Computed values

G₀W₀@r²SCAN, with spin-orbit coupling where it matters, averaged at 300 K, over all directions predicts that AgZnInSe3 (I-42d) (start: r²SCAN, carriers: electrons) has a ⟨me*⟩ (G₀W₀) of 0.113 m0.
G₀W₀@r²SCAN, with spin-orbit coupling where it matters, averaged at 300 K, over all directions gives tetragonal BaTiO3 (P4mm) a ⟨me*⟩ (G₀W₀) of 0.719 m0.
G₀W₀@r²SCAN, with spin-orbit coupling where it matters, averaged at 300 K, over all directions predicts that monoclinic Ca2Ti3O8 (No. 12) has a ⟨me*⟩ (G₀W₀) of 2.113 m0.
G₀W₀@r²SCAN, with spin-orbit coupling where it matters, averaged at 300 K, over all directions predicts that ilmenite-type ZnTiO3 (R-3) has a ⟨me*⟩ (G₀W₀) of 3.54 m0.
G₀W₀@r²SCAN, with spin-orbit coupling where it matters, averaged at 300 K, over all directions predicts that M'-LuTaO4 (No. 13) has a ⟨me*⟩ (G₀W₀) of 2.27 m0.
G₀W₀@r²SCAN, with spin-orbit coupling where it matters, averaged at 300 K, over all directions predicts that cubic BaZrO3 (No. 221) has a ⟨me*⟩ (G₀W₀) of 0.573 m0.
G₀W₀@r²SCAN, with spin-orbit coupling where it matters, averaged at 300 K, over all directions gives hexagonal Rb3TeSe2 (No. 189) a ⟨me*⟩ (G₀W₀) of 0.232 m0.
G₀W₀@r²SCAN, with spin-orbit coupling where it matters, averaged at 300 K, over all directions predicts that chalcopyrite MgSnAs2 has a ⟨me*⟩ (G₀W₀) of 0.101 m0.